Computed values

formula	symmetry	system	functional	remark	result
LaSeCl	Pnma	neutral missing La atom (v_{La}), 24 atoms/cell	r2SCAN meta-GGA	-	calculated widest band gap in the vicinity of the Fermi level 1.008 eV; calculated energy gap between occupied and unoccupied states 0.327 eV
ZrS2Br2	P-1	atomically thin sheet, 4-layer stack	rVV10	-	ionisation energy 6.14 eV
La4AgIn	P4/mmm	-	r2SCAN meta-GGA	-	a-axis length 3.971 angstrom; c 11.97 angstrom; ρ_calc 6.847 g/cm3; mean nearest-neighbor separation 3.355 angstrom; separation of the closest pair of atoms 3.319 angstrom
W3Mo2S5Se5	Cm	atomically thin sheet, 2-layer stack	r2SCAN-L	doubtful	conduction band minimum below the vacuum level 3.83 eV
(001) FeCo2Al8 surface	Immm	15.9 Å slab	r2SCAN meta-GGA	not the ground state	net magnetic moment μ 0.08 μB per atom
Ta3CrC4	P4/mmm	Cr-site Fe (Fe_{Cr}), 1/4 substitution	HSE03	-	density of states N(E) averaged over approximately EF ± 0.4 eV 0.259 states/eV per atom; spin polarisation in the vicinity of the Fermi level 17.28 %; total spin moment per cell 10.73 μB; largest single-site spin moment (m_max) 2.966 μB
L21 MnCo2Sn	-	Sn-site Bi (Bi_{Sn}), 1/8 substitution	r2SCAN meta-GGA	-	density of states N(E) averaged over approximately EF ± 0.4 eV 0.501 states/eV per atom; spin polarisation in the vicinity of the Fermi level 4.70 %; largest single-site spin moment (m_max) 3.505 μB
Hf2CrIn	P4/mmm	(110) surface, 11.5 Å film	r2SCAN meta-GGA	-	net magnetic moment μ 0.36 μB per atom
ZrNb2MoN4	P3m1	(11-20) surface, 6.0 Å film	r2SCAN meta-GGA	-	vacuum work function 3.76 eV
(110) Zr2Pt2AlBi surface	I-42d	4.5 Å slab	r2SCAN meta-GGA	-	vacuum work function 3.87 eV
Sn4Te5	P-3m1	Te-site S (S_{Te}) (site 1 of 3), doped with 5% sulfur	v2-sregTM	-	density of states N(E) averaged over approximately EF ± 0.4 eV 0.466 states/eV per atom
copper selenophosphate (Cu3PSe4)	P-43m	-	HSE12s	-	density of states N(E) averaged over approximately EF ± 0.4 eV 0.152 states/eV per atom